Computed values

Compound, Space group, Functional, Remark, Enthalpy of mixing ΔH_mix from the C2/m end members IrCuO3 and IrCuS3 [meV atom⁻¹]
Ir2Cu2S3O3, "Cm, no. 8", optPBE-vdW, doubtful: it includes the strain energy of another functional's geometry, 75.77
Ir2Cu2S5O, "P1, no. 1", DFT-r2SCAN, doubtful: the cell and its end members may not have kept one structure, 52.60